Calculated properties

| Crystal | Space group | System | Theory | Remark | Theoretical band gap E$_{g}$ [eV] | measured |
|---|---|---|---|---|---|---|
| ordered Mg$_{0.5}$Hg$_{0.5}$S | Cm | (001) in-plane biaxial strain of +2%, no out-of-plane cell relaxation | mTASK | - | 2.34 | - |
| NbRh3B | Pm-3m | - | PBEsol+DMFT | - | 0.00 | - |
| MnIr4CuAl2 | P4/mmm | - | r2SCAN | - | 0.00 | - |
| orthorhombic SnSrO$_{3}$ | Pnma | - | GW (G₀W₀@r2SCAN) | - | 3.96 | band gap = 4.27 eV (orthorhombic perovskite, indirect) |
| Sc3RhCo2 | I4/mmm | - | PBEsol+DMFT | - | 0.00 | - |
| MgScInSiO6 | R3 | on the lattice of MgAlInSiO6 | AM05 | - | 3.78 | - |
| Pt2Mo-type VNi2 | Immm | - | MS-PBEl | - | 0.00 | - |
| Al$_{5}$IrTi$_{2}$ | C2/m | - | HSE03 | - | 0.00 | - |
| C$_{3}$H$_{9}$ClSi | P2$_{1}$/m | at p = 4 GPa | HSE06+D3 | - | 7.62 | - |
| Mn$_{4}$NbZr | F-43m | up-up-down-down spin configuration | PBEsol | - | 0.00 | - |
| Al$_{2}$NiSc | Cmcm | uniaxial [100] strain of +2.4% | N12 | - | 0.00 | - |
| AuNCO | Cmcm | at p = 8 GPa | rev-vdW-DF2 | - | 0.79 | - |
| Cu$_{3}$Na$_{3}$As$_{2}$Se$_{2}$S$_{6}$ | P1 | - | PBEsol | - | 0.72 | - |
| Zn$_{2}$MgTe$_{3}$ | P-3m1 | - | HSE06 | - | 0.00 | - |
| C$_{26}$H$_{10}$N$_{4}$ | P-1 | at p = 6 GPa | r2SCAN+D3(BJ) | - | 0.42 | - |
| InSb$_{3}$STe$_{5}$ | Cm | - | optB88-vdW | - | 0.19 | - |
| PdPtSi$_{2}$ | R3m | - | HSE06 | - | 0.00 | - |
| Mg$_{3}$IrTa$_{4}$ | Pmmm | lattice parameters set to Ta$_{4}$IrZn$_{3}$ values | HSE06 | - | 0.00 | - |
| PbNi$_{5}$Ge | P4/mmm | - | HSEsol | - | 0.00 | - |
| Pb$_{3}$Sn$_{3}$S$_{2}$Te$_{4}$ | Pm | uniaxial [100] strain of +1% | HSE03 | - | 0.18 | - |
| ordered Cd$_{0.75}$Zn$_{0.25}$S$_{0.5}$Te$_{0.5}$ | R3m | - | WC | doubtful: the gap is so narrow that the bands may be crossed or inverted | 0.09 | - |
| CdUBa$_{2}$O$_{6}$ | Fm-3m | - | HSE06 | - | 3.75 | - |
| SnCuO$_{2}$ | C2/m | (010) in-plane biaxial strain of -4.5%, no out-of-plane cell relaxation | HSE12 | - | 2.31 | - |
| Sr3Fe3Si2NbO14 | P321 | spins 120° order | PBEsol+U | - | 2.65 | - |